Calculated properties

| formula | system | functional | remark | result |
|---|---|---|---|---|
| clean Ir(111) | C atom (in C7H9; bonded to H and 2 C, and to Ir of the surface; C-C 1.49 to 1.50 Å, C-surface Ir 2.12 Å) of the adsorbed product of the step Ru(EtCp)2 → Ru(EtCp)* + EtCp*, coverage 0.98 × 10¹⁴ cm⁻² | PBEsol ΔSCF on r²SCAN+rVV10 geometries | its lab check passed, but had no case like this; the product may have lower forms | C 1s core-level binding energy (CLBE, Fermi-level reference, aligned to one measured peak) 284.03 eV |
| hydroxylated anatase TiO2(001) surface (4.7 terminal OH/nm²) | C atom (in C3H8O2Ti; bonded to 3 H and C; one of 2 alike) of the adsorbed product of the step (O)2Ti(OiPr)2* + H2O → (O)2Ti(OH)(OiPr)* + iPrOH (earlier: Ti(OiPr)4 binds at O-H and loses OiPr as iPrOH, then the grafted group loses OiPr as iPrOH to another O-H), coverage 0.78 × 10¹⁴ cm⁻² | HSE06 ΔSCF on r²SCAN+rVV10 geometries | its lab check passed, but had no case like this; the real surface's full reconstruction is left out; the product may have lower forms | BE(C 1s) relative to E_vac of the surface prior to adsorption (single-line experimental calibration) 289.84 eV |
| bare β-Ga2O3(010) | C atom (in CH3AlCl; bonded to 3 H and Al) of reacted AlMe2Cl (split into CH3AlCl (on Ga and O) and CH3 (on Ga)), coverage 0.73 per nm² | PBEsol ΔSCF on r²SCAN+rVV10 geometries | its lab check passed, but had no case like this; the surface is metastable, as it has a lower form; other products may be lower | BE(C 1s) relative to E_vac of the surface prior to adsorption (single-line experimental calibration) 289.39 eV |
| α-cristobalite SiO2(101) with 4.9 single silanols per nm² | C atom (in a molecule with no bond to the surface; bonded to 2 H, O and C; one of 3 alike) of intact adsorbed Sb(OEt)3, coverage 0.61 per nm² | PBEsol ΔSCF on r²SCAN+rVV10 geometries | its lab check passed, but had no case like this; less sure, as electrons probably drifted into a level that the hole pulls down | BE(C 1s) relative to E_vac of the surface prior to adsorption (single-line experimental calibration) 291.96 eV |
| clean Mo(110) | C atom (bonded to 2 H, N and C; one of 4 alike) of intact adsorbed Hf(NEtMe)4, coverage 0.65 × 10¹⁴ cm⁻² | RPBE ΔSCF on r²SCAN+rVV10 geometries | its lab check passed, but had no case like this | C 1s core-level binding energy (CLBE, Fermi-level reference, aligned to one measured peak) 285.57 eV |
| clean Al(111) | C atom (bonded to 2 H, N and C; one of 4 alike) of intact adsorbed Hf(NEtMe)4, coverage 0.69 × 10¹⁴ cm⁻² | r²SCAN ΔSCF on r²SCAN+rVV10 geometries | its lab check passed, but had no case like this | C 1s core-level binding energy (CLBE, Fermi-level reference, aligned to one measured peak) 286.05 eV |
| clean Ru(0001) | C atom (bonded to 3 H and C; one of 8 alike) of intact adsorbed Hf(OiPr)4, coverage 0.63 × 10¹⁴ cm⁻² | RPBE ΔSCF on r²SCAN+rVV10 geometries | its lab check passed, but had no case like this | C 1s core-level binding energy (CLBE, Fermi-level reference, aligned to one measured peak) 284.50 eV |
| clean m-HfO2(-111) | C atom (bonded to O and Co, and to O of the surface) of intact adsorbed CoCp(CO)2, coverage 0.76 × 10¹⁴ cm⁻² | r²SCAN ΔSCF on r²SCAN+rVV10 geometries | its lab check passed, but had no case like this; less sure, as electrons probably drifted into a level that the hole pulls down | BE(C 1s) relative to E_vac of the surface prior to adsorption (single-line experimental calibration) 292.12 eV |